Calculated properties

Task: estimate the rev-vdW-DF2 result for F atom adsorbed on the clean Ru(0001) surface (coverage of 0.99 × 10¹⁴ cm⁻²).
Answer: shortest bond from adsorbate F to surface Ru 2.25 Å